Formula  Case  Functional  Result
trigonal GeSb2Te4  neutral Sb-on-Te antisite defect (next to 3 Ge and 3 Te), 28-atom cell  DFT (r2SCAN)  DOS within ~0.4 eV of E_F 0.437 states/eV per atom
B2 CoSi  Fe at the Co position, 1 in 16  rSCAN  DOS within ~0.4 eV of E_F 0.251 states/eV per atom; spin polarization near the Fermi level -11.37 %; largest atomic spin magnetic moment 1.282 Bohr magnetons